compound, system, method, remark, result
amorphous form of InGaZnO4, "O atom (bonded to 3 In; 3.69 Å from the defect) at an O vacancy holding one H (charge -1; as H on metal; the missing O was bonded to 1 In, 2 Ga and 1 Zn; nearest metals Ga at 2.0 Å, Zn at 2.0 Å, Ga at 2.2 Å, In at 2.4 Å and Zn at 3.3 Å)", r²SCAN, "not checked against measurements; a learned potential made the glass; it may ionize in a larger cell; metals trap two of the electrons, and in HSE06 such forms are almost never as stable as charge +1; without the cell's charged background, about 0.2 eV higher per unit of positive charge; with the core hole its sign may differ", initial-state O 1s binding-energy shift (relative to its element's mean in the defect-free film) -0.50 eV; initial-state O 1s binding-energy shift (relative to the same atom without the defect) 0.03 eV
baddeleyite-type HfO2, "defect pair of nitrogen in an interstitial position and nitrogen in an interstitial position, charge +1, spin 1/2, about C1 symmetry, nucleus: O with 3 Hf at 2.04 to 2.12 Å, 2.53 Å from the atom with the most spin", DD-PBE0 on HSE06 geometries, this charge is never the stable one, isotropic ¹⁷O hyperfine coupling a -9.98 MHz; axial ¹⁷O hyperfine coupling b (A∥ = a + 2b) -4.31 MHz; net spin on the atom (in its Voronoi cell) 0.025 electrons
α-quartz SiO2(0001) with 9.7 geminal silanols per nm², "band of the Si-O stretch of OH bonded to Si (mixed with the motion of the slab's own bonds; the lower in wavenumber of 2 such; one mode per cell), supercell cross-section 1.4 nm²", GGA-PBEsol, "not checked against measurements; less sure, as it couples to atoms that were held; rough, from few k-points", "infrared intensity (per cell, summed over both in-plane directions) 1200 km/mol"
bare Ru(0001), "HfCl4 adsorbed on a full inhibitor layer of iodoethane (bound by EtI → C2H4* + I* + ½ H2; 2.5 per nm²), less one molecule per cell,, 1.57 nm² cell", rev-vdW-DF2//r2SCAN+rVV10, not checked against measurements, molecular adsorption energy (negative if bound) -2.29 eV
the reaction AlCl* + H* → Al* + HCl* on Mo(321), -, harmonic transition-state theory on optB88-vdW//rev-vdW-DF2, "the same calculation in rev-vdW-DF2 missed its lab check on barriers; no saddle, and the path may rise further", "log10 of the forward rate constant in s⁻¹ (200 °C, per site at unit coverages) -11.1; log10 of the forward rate constant in s⁻¹ (300 °C, per site at unit coverages) -6.6; log10 of the forward rate constant in s⁻¹ (400 °C, per site at unit coverages) -3.4"
"bare Si(100), with buckled dimers (p(2×2))", "As atom (bonded to 3 H, and to Si of the surface) of intact adsorbed AsH3, coverage 0.85 per nm²", r2SCAN ΔSCF on r2SCAN+rVV10 geometries, "not checked against measurements; at best metastable, as a reacted form is lower", core-level As 3d5/2 binding-energy shift (relative to As bonded to 3 H in gaseous AsH3) -0.28 eV; initial-state part of the As 3d5/2 shift (relative to As bonded to 3 H in gaseous AsH3) 2.55 eV; final-state (screening) part of the As 3d5/2 shift (relative to As bonded to 3 H in gaseous AsH3) -2.83 eV
perovskite-structured LaLuO3, "film orientation: (001), biaxial strain: +3%, SG: P21/m, axes: pseudocubic, a ≤ b", PBEsol on r2SCAN+rVV10 geometries, not checked against measurements, mean Born effective charge of O along a -2.69 e; mean Born effective charge of O along b -2.51 e; mean Born effective charge of O along c -2.71 e